First-principles data

Compound & Symmetry & Case & Method & Remark & Result \\
\hline
Cs4Ca2Te3S & Cm & +1.5% shear strain between [001] and [010] & PBEsol & without LO-TO splitting & highest Γ-point phonon frequency 278 1/cm \\
tetragonal AlO & I4/mmm, No. 139 & - & PBEsol+D3 & - & cell volume per atom 12.8 Å³/atom \\
rhombohedral NiO & R$\bar{3}$m, No. 166 & -2% uniaxial strain parallel to [1$\bar{1}$00] & PBEsol+DMFT & - & largest local d moment surviving at long times in the paramagnet 1.877 Bohr magnetons; largest instantaneous d-electron local moment 1.907 Bohr magnetons \\
rhombohedral Be$_{3}$Hg$_{2}$S$_{3}$Te$_{2}$ & R3m, No. 160 & - & PBEsol & - & cell volume per atom 21.3 Å³/atom \\